| formula | space group | system | functional | remark | max. site magnetic moment [μB] | lowest signed atom-resolved magnetic moment (positive along the largest moment) [μB] | Σμ_i over all atoms in the 4-atom cell [μB] |
|---|---|---|---|---|---|---|---|
| Ti | #194 | freestanding 0.93-nm-thick (0001)-oriented thin film, 4 atomic layers | PBEsol on rescaled r2SCAN geometries | the relaxation wasn't fully converged; functionals differ widely on its moments | 0.37 | -0.04 | 0.66 |